First-principles data

When Ni3Nb4 [P6/mmm] is calculated with DFT-r2SCAN, the theoretical energy band gap is 0.00 eV.
When NbLaSr2O6 [P21/c] is calculated with DFT-HSE06, the highest Γ-point phonon frequency without LO–TO splitting (HSE06) is 762 1/cm, the IR intensity of the strongest mode (HSE06) is 1346 km/mol per formula unit, the volume-normalised total infrared band strength at the HSE06 level is 84.63 km/mol per Å³ and the HSE06 intensity of the strongest IR band as a share of the total IR intensity is 11 %.
When LaWN3 [R3c] (temperature: 300) is calculated with DFT-PBEsol, the c-axis lattice thermal conductivity at room temperature (BTE, PBEsol) is 6.30 W/mK.
We ran r2SCAN+rVV10 on the Hf4BaN6 (130) surface [Cmcm] and found that its specific surface energy is 1.44 J/m^2.
When pre-perovskite lead titanate [I4/m] is calculated with G0W0 with spin-orbit coupling, the theoretical energy band gap is 4.16 eV.
We ran HSE06, on the structure from r2SCAN, of the electrons alone, at long wavelengths on MnAg2SiS4 [I-4] and found that its birefringence is 0.050 and its RI is 2.316.
When BiGaO3 [Pcca] (wavelength: 589) is calculated with HSE06 with independent particles, the linear absorption coefficient at a wavelength of 589 nm from HSE06 hybrid-functional bands is 0 per μm, the independent-particle optical dielectric constant from the HSE06 band structure is 4.32 and the constringence from HSE06 hybrid-functional bands is 25.0.
When Ga2Co3Ge [Cmmm] is calculated with DFT-r2SCAN, the average volume per atom is 11.7 A^3/atom.